First-principles data

Crystal & Space group & Method & Volume [Å³/atom] \\
\hline
tetragonal K2PtH4 & I4/mmm, #139 & r2SCAN & 18.1 \\
MgIn2O4 & P21/m & r2SCAN & 13.4 \\